Crystal; Symmetry; System; measured; Theory; Remark; low-frequency dielectric constant
wurtzite aluminum monophosphide; -; -; AlP (zincblende, F-43m): static permittivity = 9.9; GGA-PBE; -; 11
Ti2Si3C5; P3m1; +0.5% uniaxial strain along [0001]; -; GGA-PBEsol; doubtful; 18